DFT results

harmonic transition-state theory on r2SCAN+rVV10//rev-vdW-DF2 run on the reaction H2* → 2 H* on Mo(321) precovered with 3.0 (CH3)3CN per nm², 1.67 nm² cell (remark: the same calculation in rev-vdW-DF2 missed its lab check on clean surfaces' barriers; the layer has a lower arrangement that the search missed; the layer rearranges into a higher form than its reference, and a lower one may exist; the search may have missed a lower arrangement of the layer) finished: log10 of the reverse rate constant in s⁻¹ at 300 °C, per site at unit coverages = -1.4, log10 of the probability of reaction per impinging gas molecule at 300 °C, provided the layer does not block it = -0.2
harmonic transition-state theory on optB88-vdW//rev-vdW-DF2 run on the reaction Ru(C6H6)(chd)* → Ru(cyclo[CCHCHCHCHCH])(chd)* + H* on Ru(0001), chd: 1,3-cyclohexadiene (remark: the same calculation in rev-vdW-DF2 missed its lab check on barriers; an adsorbate's ring lies on the surface, and has nearly left its metal) finished: log10 of the reverse rate constant in s⁻¹ at 300 °C, per site at unit coverages = -14.0
harmonic transition-state theory on rev-vdW-DF2 run on Si₃H₈* → SiH₃SiH₂* + SiH₃* on Co-precovered, Si-terminated CoSi₂(111) (5.4 Co/nm²), surface cell area 1.12 nm² (remark: this method missed its lab check on clean surfaces' barriers; the program warned about an electronic state; the path may rise further; only an estimate, as no saddle converged) finished: log10 of the reverse rate constant in s⁻¹ at 300 °C, per site at unit coverages = -10.5, log10 of the probability of reaction per surface impingement from the gas at 300 °C = 0.0
harmonic transition-state theory on RPBE//rev-vdW-DF2 run on reaction Ni(iPr-amd)2* → Ni(iPr-amd)* + iPr-amd* on Al-terminated NiAl(100), iPr-amd: N,N'-diisopropylacetamidinate (remark: the path may rise further; only an estimate, as no saddle converged) finished: log10 of the reverse rate constant in s⁻¹ at 300 °C, per site at unit coverages = -29.9, log10 of the probability of reaction per surface impingement from the gas at 300 °C = -17.4
harmonic transition-state theory on optB88-vdW//rev-vdW-DF2 run on the reaction SiHBr2* → SiHBr* + Br* on Si-terminated tetragonal WSi2(112) (remark: the same calculation in rev-vdW-DF2 missed its lab check on barriers; the surface itself rearranges; no saddle, as the path falls straight to the products) finished: log10 of the reverse rate constant in s⁻¹ at 300 °C, per site at unit coverages = 6.5
harmonic transition-state theory on RPBE//rev-vdW-DF2 run on elementary step HCHO* → CH₂* + O* on CO-covered Rh(111) with 9.9 preadsorbed CO per nm², surface cell area 1.01 nm² finished: log10 of the reverse rate constant in s⁻¹ at 300 °C, per site at unit coverages = 2.0, log10 of the probability of reaction per impinging gas molecule at 300 °C, provided the layer does not block it = -22.6
harmonic transition-state theory on r2SCAN+rVV10//rev-vdW-DF2 run on the reaction IrCp(CO)2* → IrCp(CO)* + CO* on Ir(211) (remark: the same calculation in rev-vdW-DF2 missed its lab check on barriers; an adsorbate's ring lies on the surface, and has nearly left its metal; it probably has a faster way to split) finished: log10 of the reverse rate constant in s⁻¹ at 300 °C, per site at unit coverages = 5.0
harmonic transition-state theory on optB88-vdW//rev-vdW-DF2 run on reaction Al(CH3CH(CH2)CH3)(EtCp)* → Al(CH3CH(CH2)CH3)* + (EtCp)* on Al-terminated Ni2Al3(10-11) (remark: the same calculation in rev-vdW-DF2 missed its lab check on barriers; no saddle, as the path falls straight to the products) finished: log10 of the reverse rate constant in s⁻¹ at 300 °C, per site at unit coverages = 4.0
harmonic transition-state theory on rev-vdW-DF2 run on RuF₅* + AlH₃* → AlH₃F* + RuF₄* on RuAl(110) (Al/Ru termination) (remark: this method missed its lab check on barriers) finished: log10 of the reverse rate constant in s⁻¹ at 300 °C, per site at unit coverages = 0.4
harmonic transition-state theory on rev-vdW-DF2 run on the reaction Al(CH3CH(CH2)CH3)(hfac)* → Al(CH3CH(CH2)CH3)* + hfac* on Al/Cu-terminated θ-CuAl2(101), hfac: hexafluoroacetylacetonate (remark: this method missed its lab check on barriers; the surface itself rearranges; the saddle has no imaginary mode on a rigid slab) finished: log10 of the reverse rate constant in s⁻¹ at 300 °C, per site at unit coverages = 9.3
harmonic transition-state theory on r2SCAN+rVV10//rev-vdW-DF2 run on reaction Co(CO)(NO)* → Co(NO)* + CO* on Al/Co-terminated CoAl(110) precovered with 11.0 O per nm², surface cell area 0.91 nm² (remark: the same calculation in rev-vdW-DF2 missed its lab check on clean surfaces' barriers; the energy of spin polarization is rev-vdW-DF2's; the surface itself rearranges; the layer rearranges into a higher form than its reference, and a lower one may exist; the program warned about an electronic state; the slab's lower magnetic state isn't used) finished: log10 of the reverse rate constant in s⁻¹ at 300 °C, per site at unit coverages = 2.2
harmonic transition-state theory on optB88-vdW//rev-vdW-DF2 run on Br transfer from adsorbed SiBrI₃ to the Si/Ti-terminated C54-TiSi₂(131) surface (unit cell with a < b < c) to give SiI₃* and Br* (remark: the same calculation in rev-vdW-DF2 missed its lab check on barriers; it probably has a faster way to split; only an estimate, as no saddle converged; a reactant or product has no intact minimum) finished: log10 of the reverse rate constant in s⁻¹ at 300 °C, per site at unit coverages = -0.4
harmonic transition-state theory on r2SCAN+rVV10//rev-vdW-DF2 run on SiH₂I₂* dissociation into SiHI₂* and H* on Si-terminated NiSi₂(111) with 15.6 preadsorbed Ni atoms per nm², surface cell area 1.15 nm² (remark: the same calculation in rev-vdW-DF2 missed its lab check on clean surfaces' barriers) finished: log10 of the reverse rate constant in s⁻¹ at 300 °C, per site at unit coverages = 11.9, log10 of the probability of reaction per surface impingement from the gas at 300 °C = 0.0
harmonic transition-state theory on optB88-vdW//rev-vdW-DF2 run on the reaction SiH4* + F* → SiH3* + HF* on Si-terminated tetragonal MoSi2(112) precovered with 16.9 F per nm², 1.24 nm² cell (remark: the same calculation in rev-vdW-DF2 missed its lab check on clean surfaces' barriers; the surface itself rearranges; the layer rearranges into a higher form than its reference, and a lower one may exist; the layer has a lower arrangement that the search missed; the layer rearranges into a lower form than its reference; may include a further rebuilding of the surface; the barrier may be too low, as DFT didn't follow the whole path) finished: log10 of the reverse rate constant in s⁻¹ at 300 °C, per site at unit coverages = 0.6
harmonic transition-state theory on optB88-vdW//rev-vdW-DF2 run on CO* → C* + O* at the Si-terminated NbSi₂(101̄2) surface covered beforehand by 13.7 Si per square nanometre, surface cell area 1.53 nm² (remark: the same calculation in rev-vdW-DF2 missed its lab check on clean surfaces' barriers; the layer has a lower arrangement that the search missed; the surface itself rearranges) finished: log10 of the reverse rate constant in s⁻¹ at 300 °C, per site at unit coverages = -4.9, log10 of the probability of reaction per surface impingement from the gas at 300 °C = -0.8
harmonic transition-state theory on r2SCAN+rVV10//rev-vdW-DF2 run on elementary step CO₂* → CO* + O* at the Si/Ti-terminated (0001) surface of Ti₅Si₃ (remark: the same calculation in rev-vdW-DF2 missed its lab check on barriers; run without spin, with rev-vdW-DF2's change with spin added; the program warned about an electronic state; an adsorbed atom has sunk below the surface; the saddle is mainly another motion than the bond's breaking) finished: log10 of the reverse rate constant in s⁻¹ at 300 °C, per site at unit coverages = -19.4
harmonic transition-state theory on rev-vdW-DF2 run on reaction SiH₃CH₃* → CH₃* + SiH₃* on the Ni/Si termination of NiSi(111) precovered by Cp at 1.9 per nm², surface cell area 1.54 nm² (remark: this method missed its lab check on clean surfaces' barriers; only an estimate, as no saddle converged) finished: log10 of the reverse rate constant in s⁻¹ at 300 °C, per site at unit coverages = -7.4, log10 of the probability of reaction per impinging gas molecule at 300 °C, provided the layer does not block it = -9.5
harmonic transition-state theory on RPBE//rev-vdW-DF2 run on bimolecular surface reaction of Zn(C₂H₅) and PtF₆ adsorbates to Zn(C₂H₅)F and PtF₅ adsorbates on the (111) face of platinum (remark: the path may rise further; only an estimate, as no saddle converged; further bonds break past the saddle) finished: log10 of the reverse rate constant in s⁻¹ at 300 °C, per site at unit coverages = 5.0
harmonic transition-state theory on rev-vdW-DF2 run on SiCl₂* → SiCl* + Cl* on O-precovered Co/Si-terminated CoSi(100) (10.2 O/nm²), surface cell area 1.17 nm² (remark: this method missed its lab check on clean surfaces' barriers; the surface itself rearranges; the layer rearranges into a lower form than its reference; an adsorbed state may be short-lived; the saddle has no imaginary mode on a rigid slab; counts from the reactant's rearranged layer; may include a further rebuilding of the surface) finished: log10 of the reverse rate constant in s⁻¹ at 300 °C, per site at unit coverages = 11.4
harmonic transition-state theory on r2SCAN+rVV10//rev-vdW-DF2 run on reaction Co(tmeda)Cl2* + O* → Co(CH3N(CH3)CH2CHN(CH3)CH3)Cl2* + OH* on Co(0001), tmeda: tetramethylethylenediamine (remark: the same calculation in rev-vdW-DF2 missed its lab check on barriers; its magnetic state may differ from rev-vdW-DF2's; the barrier may be far too high, as the path may not begin at the reactant's lowest pose; further bonds break past the saddle) finished: log10 of the reverse rate constant in s⁻¹ at 300 °C, per site at unit coverages = 0.8
harmonic transition-state theory on optB88-vdW//rev-vdW-DF2 run on Al(C₂H₅)₃I* → Al(C₂H₅)₂I* + C₂H₅* on Al/Sc-terminated Al₃Sc(111) (remark: the same calculation in rev-vdW-DF2 missed its lab check on barriers; an adsorbate has partly split; the barrier may be far too high, as the top wasn't joined to the reactant; no saddle, as the path falls straight to the products) finished: log10 of the reverse rate constant in s⁻¹ at 300 °C, per site at unit coverages = 2.6
harmonic transition-state theory on optB88-vdW//rev-vdW-DF2 run on the reaction Zr(CH3)Cp2Cl* + H* → ZrCp2Cl* + CH4* on Al-terminated D023-ZrAl3(110) (remark: the same calculation in rev-vdW-DF2 missed its lab check on barriers) finished: log10 of the reverse rate constant in s⁻¹ at 300 °C, per site at unit coverages = -2.3
harmonic transition-state theory on RPBE//rev-vdW-DF2 run on elementary step SiBrI₃* → SiI₃* + Br* on the Si-terminated ZrSi₂(021) surface, axes c < a < b (remark: the surface itself rearranges; only an estimate, as no saddle converged) finished: log10 of the reverse rate constant in s⁻¹ at 300 °C, per site at unit coverages = -5.3, log10 of the probability of reaction per surface impingement from the gas at 300 °C = -14.6
harmonic transition-state theory on RPBE//rev-vdW-DF2 run on reaction ScCp2Cl* + Si* → ScCp2* + SiCl* on Sc/Si-terminated ScSi(010) (axes c < a < b) (remark: a bond is so stretched that an adsorbate may be little more than its pieces; no saddle, and the path may rise further) finished: log10 of the reverse rate constant in s⁻¹ at 300 °C, per site at unit coverages = 0.4